## pseudobrookite magnesium dititanate, biaxially strained by +1% in the (100) plane
GFN1-xTB (tight binding) results
hole effective mass m_h* harmonically averaged over directions: 0.758 m_0
energy difference ΔE with respect to the unstrained lattice: 1.050 meV per atom
average in-plane stress (tensile positive): 1.653 GPa

## Ti3HfSe8 in #215
DFT (r2SCAN) results
remark: doubtful
hole effective mass m_h* harmonically averaged over directions: 0.332 m_0